Crystal	System	Functional	Remark	Result
amorphous SiO2 with 1.4 free OH per nm²	etch step (*O)3Si(OH) + HF(g) + HF(g) → (*O)3SiF + HF(g) + H2O(g) (HF replacing OH, with a second HF as the proton's relay), at the Si that starts bonded to O at 1.62, O at 1.63, O at 1.65 and O at 1.66 Å, whose 1.62 Å bond breaks, 1.45 nm² cell	rev-vdW-DF2//r2SCAN+rVV10	r2SCAN+rVV10 missed its lab check on barriers; a higher saddle may lie on the way; one patch of a glass that a learned potential made; one site of one small amorphous model; the surface is metastable, as it has a lower form	barrier height ΔE‡ above the adsorbed pre-reaction complex 1.01 eV; E(TS) − E(separated reactants) -0.30 eV; E(TS) − E(adsorbed products) 0.52 eV; overall barrier height (greatest energy of any state above any preceding one, desorption steps included) 1.01 eV
amorphous Si3N4 with 4.3 NH2 and 4.3 NH per nm²	reaction N-H* + Ru(PhEt)(Et-chd) → N-Ru(Et-chd)(PhEt·H)* (Ru(PhEt)(Et-chd) = (1-ethyl-1,4-cyclohexadiene)(ethylbenzene)ruthenium) at a full inhibitor layer of acetic acid (bound by AcOH + NH2* → C2H3O2* + NH3; 4.3 per nm²), less one molecule per cell,, 1.16 nm² cell	r2SCAN+rVV10	not checked against measurements; a spectator ligand has slipped on or left its metal; an unconfirmed saddle; crowded by its periodic images; its edge-sharing tetrahedra may be unusually reactive; one patch of a glass that a learned potential made; the slab has a lower form	barrier height measured from the adsorbed state 2.76 eV
Si(100)-(2×1), with one H on each dimer atom	reaction Si-H* + HfCp(NMe2)3 → Si-NMe2* + HfH(C5H5)(NMe2)2 (HfCp(NMe2)3 = (cyclopentadienyl)tris(dimethylamido)hafnium), 1.18 nm² cell	r2SCAN+rVV10	this method missed its lab check on barriers; a lower path may exist	barrier height measured from the adsorbed state 1.09 eV; apparent barrier (transition state vs. separated reactants) 0.43 eV
aminated monoclinic HfO2(001) with 3.8 nm⁻² of bridging NH2 and 3.8 nm⁻² of bridging OH	etch step *Hf + *NH2 + HF(g) + H2O(g) → *Hf-F + H2O(g) + NH3(g) (HF turning NH2 into NH3, with H2O as the proton's relay), surface area of 1.06 nm² per cell	HSE06-D3(BJ)//r2SCAN+rVV10	not checked against measurements; the surface is metastable, as it has a lower form	barrier height measured from the adsorbed state 0.13 eV; energy of the transition state relative to the isolated reactants -0.91 eV; reverse reaction barrier with the products still adsorbed 1.06 eV
H-covered Si(001)-2×1, with its top two layers of Ge	reaction H* + H* → H2(g) (recombinative desorption) with one atom from each of two neighbouring top atoms that aren't dimerised (GeH-H and GeH-H), A = 2.36 nm² per surface cell	r2SCAN+rVV10	this method missed its lab check on barriers; a lower path may exist	reaction barrier 2.19 eV; reverse activation barrier measured from the adsorbed final state 2.27 eV